First-principles data

La₂Sc₂Si₂C in I4/mmm, tetragonal / r2SCAN / shear modulus G: 52.3 GPa / Young's modulus: 127 GPa / Poisson's ratio ν: 0.22 / mass per unit volume: 4.52 g/cm³ / K: 73.0 GPa / elastic anisotropy (universal index): 0.70
ordered LaAs₀.₂P₀.₈ in Immm, orthorhombic / r2SCAN+rVV10 / shear modulus G: 47.8 GPa / Young's modulus: 119 GPa / Poisson's ratio ν: 0.24 / mass per unit volume: 5.29 g/cm³ / K: 76.7 GPa / elastic anisotropy (universal index): 0.65
BaNd₂Mn₂O₇ in I4/mmm, tetragonal / r2SCAN+U / shear modulus G: 78.4 GPa / Young's modulus: 202 GPa / Poisson's ratio ν: 0.29 / mass per unit volume: 6.85 g/cm³ / K: 158 GPa / elastic anisotropy (universal index): 0.13
C₄H₆N₂O₇SSr in P1̄, triclinic / r2SCAN+rVV10 / shear modulus G: 11.7 GPa / Young's modulus: 31.2 GPa / Poisson's ratio ν: 0.33 / mass per unit volume: 2.30 g/cm³ / K: 27.7 GPa / elastic anisotropy (universal index): 4.5